Computed values

B3LYP-D4/C-PCM gives the first intermediate in the aqueous cleavage of the Si-N bond of SiF3-NHSiF3 (a cluster model of silicon nitride) by acid hydrolysis with H3O⁺ (3 further explicit waters, etchant at 1 mol/L, associative path; at this point: adduct) a Si–N(leaving group) distance of 1.718 angstrom, a d(Si–O) of the new bond of 1.890 angstrom and an angle subtended at the central atom by the added group and the leaving group of 88 °.
B3LYP-D4/C-PCM gives the second transition state in the aqueous cleavage of the Si-N bond of SiCl(OH)2-NHSiH3 (a cluster model of nitride with leftover Cl) by HF2⁻ (3 further explicit waters, etchant at 1 mol/L, associative path; at this point: Si-N breaks) a Si–N(leaving group) distance of 2.405 angstrom and a magnitude of the imaginary vibrational frequency of 192 cm^-1.
B3LYP-D4/C-PCM gives the first intermediate in the aqueous cleavage of the Si-N bond of Si(NH2)(OH)2-NH2 (a cluster model of silicon nitride) by two HF (3 further explicit waters, etchant at 1 mol/L, its parts already together, associative path; at this point: adduct) a Si–N(leaving group) distance of 1.943 angstrom, a d(Si–F) of the new bond of 1.742 angstrom and an angle subtended at the central atom by the added group and the leaving group of 178 °.
ωB97X-D3(BJ) gives the protolysis Si(CH3)3(N(CH3)2) + HBr → SiBr(CH3)3 + HN(CH3)2 (gas phase) a bond length r(Si–N) (reactant 1, reacting bond) of 1.74 angstrom, a Si–N Mayer bond order in the first reactant (reacting bond) of 1.07, a Hirshfeld atomic charge on silicon in reactant 1 of 0.41 e, a separation between the H and Br atoms of the second reactant's reacting bond of 1.42 angstrom and a MBO of the reacting H–Br bond in reactant 2 of 0.99.
B3LYP-D4/C-PCM predicts that the second intermediate in the aqueous cleavage of the Si-N bond of Si(NH2)(OH)2-NHSiH3 (a cluster model of silicon nitride) by HF2⁻ with NH4⁺ (3 further explicit waters, etchant at 1 mol/L, its parts already together, associative path; at this point: adduct) has a Si–N(leaving group) distance of 1.979 angstrom, a d(Si–F) of the new bond of 1.644 angstrom and an angle subtended at the central atom by the added group and the leaving group of 87 °.
B3LYP-D4/C-PCM predicts that the first transition state in the aqueous cleavage of the Si-N bond of SiF3-N(SiH3)2 (a cluster model of silicon nitride) by water (2 further explicit waters, in pure water, associative path; at this point: Si-O forms) has a Si–N(leaving group) distance of 1.683 angstrom, a magnitude of the imaginary vibrational frequency of 118 cm^-1, a forming Si–O bond distance of 2.550 angstrom and an angle between the incoming and leaving groups at the reaction center of 81 °.
B3LYP-D4/C-PCM gives the first intermediate in the aqueous cleavage of the Si-N bond of Si(OSi(OH)3)(OH)2-NHSiH3 (a cluster model of nitride with silica on it) by water (helped by NH3) (3 further explicit waters, etchant at 1 mol/L, associative path; at this point: adduct) a Si–N(leaving group) distance of 1.741 angstrom.
B3LYP-D4/C-PCM gives the third transition state in the aqueous cleavage of the Si-N bond of SiF3-NHSiH3 (a cluster model of silicon nitride) by F⁻ (6 further explicit waters, etchant at 1 mol/L, associative path; at this point: H transfer) a Si–N(leaving group) distance of 1.888 angstrom and a magnitude of the imaginary vibrational frequency of 1034 cm^-1.
B3LYP-D4/C-PCM predicts that INT2 for Si–N cleavage by HF in the SiBN cluster model SiF3-NHBH2 in aqueous solution (3 further explicit waters, etchant at 1 mol/L, associative path; at this point: adduct) has a Si–N(leaving group) distance of 1.993 angstrom.
B3LYP-D4/C-PCM gives the second transition structure in the reaction where the HF2⁻ anion cleaves the Si–N bond of SiF3–NHSi(NH2)3 (a molecular model of silicon nitride) in water (3 further explicit waters, etchant at 1 mol/L, associative path; at this point: Si-F forms) a Si–N(leaving group) distance of 1.753 angstrom, a magnitude of the imaginary vibrational frequency of 110 cm^-1, a forming Si–F bond distance of 2.544 angstrom and an angle between the incoming and leaving groups at the reaction center of 81 °.
B3LYP-D4/C-PCM predicts that the second transition state in the aqueous cleavage of the Si-N bond of SiF3-N(SiH3)2 (a cluster model of silicon nitride) by H3PO4 (no further explicit waters, etchant at 1 mol/L, associative path; at this point: H transfer) has a Si–N(leaving group) distance of 1.794 angstrom and a magnitude of the imaginary vibrational frequency of 892 cm^-1.
B3LYP-D4/C-PCM predicts that the second intermediate in the aqueous cleavage of the Si-N bond of Si(OH)2F-NHSiH3 (a cluster model of silicon nitride) by F⁻ with NH4⁺ (3 further explicit waters, etchant at 1 mol/L, its parts already together, associative path; at this point: adduct) has a Si–N(leaving group) distance of 2.026 angstrom.
B3LYP-D4/C-PCM gives the fourth transition state in the aqueous cleavage of the Si-N bond of SiF3-NHSiF3 (a cluster model of silicon nitride) by F⁻ (3 further explicit waters, etchant at 1 mol/L, associative path; at this point: Si-N breaks) a Si–N(leaving group) distance of 2.885 angstrom and a magnitude of the imaginary vibrational frequency of 52 cm^-1.
B3LYP-D4/C-PCM gives the sixth intermediate in the aqueous cleavage of the Si-N bond of Si(NH2)2(OH)-NHSiH3 (a cluster model of silicon nitride) by HF (2 further explicit waters, etchant at 1 mol/L, associative path; at this point: adduct) a Si–N(leaving group) distance of 2.012 angstrom, a d(Si–F) of the new bond of 1.744 angstrom and an angle subtended at the central atom by the added group and the leaving group of 86 °.
B3LYP-D4/C-PCM predicts that the fourth intermediate in the aqueous cleavage of the Si-N bond of Si(NH2)(OH)2-N(SiH3)2 (a cluster model of silicon nitride) by HO2⁻ (keeping its O-O bond) (3 further explicit waters, etchant at 1 mol/L, associative path; at this point: adduct) has a Si–N(leaving group) distance of 2.117 angstrom.
B3LYP-D4/C-PCM gives the fourth intermediate in the aqueous cleavage of the Si-N bond of Si(OSiH3)2(NH2)-NHSiH3 (a cluster model of silicon oxynitride) by F⁻ with NH4⁺ (3 further explicit waters, etchant at 1 mol/L, its parts already together, associative path; at this point: adduct) a Si–N(leaving group) distance of 1.836 angstrom, a d(Si–F) of the new bond of 1.731 angstrom and an angle subtended at the central atom by the added group and the leaving group of 89 °.
B3LYP-D4/C-PCM predicts that the third saddle point on the path by which the H2PO4⁻ anion cleaves the Si–N bond of the silicon nitride model compound Si(NHSiH3)2(NH2)-NH2 in water (3 further explicit waters, etchant at 1 mol/L, associative path; at this point: Si-N breaks) has a Si–N(leaving group) distance of 2.614 angstrom and a magnitude of the imaginary vibrational frequency of 110 cm^-1.
B3LYP-D4/C-PCM gives TS2 for NH3-assisted Si–N hydrolysis of Si(NHSiH3)2(NH2)-NH2 (Si3N4 cluster model) in water (3 further explicit waters, etchant at 1 mol/L, associative path; at this point: 2 H transfers) a Si–N(leaving group) distance of 1.904 angstrom and a magnitude of the imaginary vibrational frequency of 824 cm^-1.
B3LYP-D4/C-PCM gives the third transition state in the aqueous cleavage of the Si-N bond of Si(NH2)2(OH)-NHSiH3 (a cluster model of silicon nitride) by H3PO4 (4 further explicit waters, etchant at 1 mol/L, associative path; at this point: Si-O forms) a Si–N(leaving group) distance of 1.735 angstrom, a magnitude of the imaginary vibrational frequency of 67 cm^-1, a forming Si–O bond distance of 2.489 angstrom and an angle between the incoming and leaving groups at the reaction center of 177 °.
B3LYP-D4/C-PCM gives transition state 2 in the aqueous-phase scission of the Si-N bond of Si(CH3)(OH)2-NHSiH3, a cluster model of SiCN, by the HF2⁻ anion accompanied by NH4⁺ (3 further explicit waters, etchant at 1 mol/L, its parts already together, associative path; at this point: H transfer) a Si–N(leaving group) distance of 1.818 angstrom and a magnitude of the imaginary vibrational frequency of 837 cm^-1.
B3LYP-D4/C-PCM predicts that the fourth intermediate in the aqueous cleavage of the Si-N bond of Si(NH2)2(OH)-N(SiH3)2 (a cluster model of silicon nitride) by HF with HCl (3 further explicit waters, etchant at 1 mol/L, its parts already together, associative path; at this point: adduct) has a Si–N(leaving group) distance of 1.821 angstrom, a d(Si–F) of the new bond of 1.747 angstrom and an angle subtended at the central atom by the added group and the leaving group of 91 °.